DFT results

Within r²SCAN, Sn-doped t-Hf0.5Zr0.5O2 (P42/nmc, 6.25% Sn on cation sites) (lattice-matched to the polar phase's (111) plane under 0% biaxial strain, own minimum-energy orientation, cation disorder from a single Hf15Zr15Sn2O64 SQS) (remark: the same calculation in r2SCAN+rVV10 missed its lab check) is found to have an energy relative to the polar Pca21 film of 50.3 meV per formula unit.

Within r2SCAN+rVV10, antipolar orthorhombic (Pbca) ZrO2 doped with 6.25 cat.% Mg, charge-compensated by oxygen vacancies on 3.12% of the O sites (lattice-matched to the polar phase's (001) plane under +2% biaxial strain, own minimum-energy orientation, cation disorder from a single Zr30Mg2O62 SQS) (remark: not checked against measurements) is found to have an energy relative to the polar Pca21 film of -17.0 meV per formula unit.

the polar o-phase of ZrO2 (Pca2₁) (lattice-matched to the polar phase's (011) plane under -3% biaxial strain, in its own preferred orientation by energy) was studied in LDA (remark: not checked against measurements), where its energy relative to the polar Pca21 film equals 0.0 meV per formula unit.

charge-compensated Y-doped tetragonal HfO2 (P42/nmc) with Y on 12.5% of cation sites and vacancies on 3.12% of O sites (lattice-matched to the polar phase's (111) plane under -2% biaxial strain, own minimum-energy orientation, cation disorder from a single Hf28Y4O62 SQS) was studied in HSE06 on r2SCAN+rVV10 geometries (remark: the same calculation in r2SCAN+rVV10 missed its lab check; the tetragonal cell is distorted, and is tetragonal only on average), where its energy relative to the polar Pca21 film equals -21.9 meV per formula unit.

Within LDA, charge-compensated Sc-doped tetragonal HfO2 (P42/nmc) with Sc on 12.5% of cation sites and vacancies on 3.12% of O sites (lattice-matched to the polar phase's (001) plane under -2% biaxial strain, own minimum-energy orientation, cation disorder from a single Hf28Sc4O62 SQS) (remark: the same calculation in r2SCAN+rVV10 missed its lab check) is found to have an energy relative to the polar Pca21 film of -12.5 meV per formula unit.

the polar o-phase of HfO2 (Pca2₁) (lattice-matched to the polar phase's (101) plane under +3% biaxial strain, in its own preferred orientation by energy) was studied in LDA (remark: not checked against measurements), where its energy relative to the polar Pca21 film equals 0.0 meV per formula unit.

Ce-doped antipolar orthorhombic Pbca ZrO2 with 12.5% of the cation sites occupied by Ce (lattice-matched to the polar phase's (001) plane under 0% biaxial strain, own minimum-energy orientation, cation disorder from a single Zr28Ce4O64 SQS) was studied in HSE06 on r2SCAN+rVV10 geometries (remark: not checked against measurements), where its energy relative to the polar Pca21 film equals 3.0 meV per formula unit.

Within HSE06 on r2SCAN+rVV10 geometries, charge-compensated Y-doped tetragonal HfO2 (P42/nmc) with Y on 6.25% of cation sites and vacancies on 1.56% of O sites (lattice-matched to the polar phase's (111) plane under 0% biaxial strain, own minimum-energy orientation, cation disorder from a single Hf30Y2O63 SQS) (remark: the same calculation in r2SCAN+rVV10 missed its lab check) is found to have an energy relative to the polar Pca21 film of 38.6 meV per formula unit.

polar Pca2₁ Hf0.5Zr0.5O2 containing Gd on 6.25% of cation sites together with compensating O-site vacancies on 1.56% of O sites (lattice-matched to the polar phase's (001) plane under +2% biaxial strain, own minimum-energy orientation, cation disorder from a single Hf15Zr15Gd2O63 SQS) was studied in r2SCAN+rVV10 (remark: not checked against measurements), where its energy relative to the polar Pca21 film equals -14.4 meV per formula unit.

polar orthorhombic (Pca21) Hf0.5Zr0.5O2 with Sc on 12.5% of the cation sites and compensating vacancies on 3.12% of the O sites (clamped to the polar phase's (001) plane at -2% biaxial strain, in its own lowest orientation, one quasi-random Hf14Zr14Sc4O62 cell) was studied in r2SCAN+rVV10 (remark: not checked against measurements; the polar phase is strongly distorted), where its energy relative to the polar Pca21 film equals -24.4 meV per formula unit.

Within LDA, P21/c HfO2 with 12.5% of the cations replaced by La, charge-balanced by O vacancies at 3.12% site concentration (lattice-matched to the polar phase's (001) plane under 0% biaxial strain, own minimum-energy orientation, cation disorder from a single Hf28La4O62 SQS) (remark: not checked against measurements) is found to have an energy relative to the polar Pca21 film of 3.3 meV per formula unit.

charge-compensated Lu-doped tetragonal Hf0.5Zr0.5O2 (P42/nmc) with Lu on 6.25% of cation sites and vacancies on 1.56% of O sites (lattice-matched to the polar phase's (111) plane under -2% biaxial strain, own minimum-energy orientation, cation disorder from a single Hf15Zr15Lu2O63 SQS) was studied in HSE06 on r2SCAN+rVV10 geometries (remark: the same calculation in r2SCAN+rVV10 missed its lab check; the tetragonal cell is distorted, and is tetragonal only on average), where its energy relative to the polar Pca21 film equals -0.9 meV per formula unit.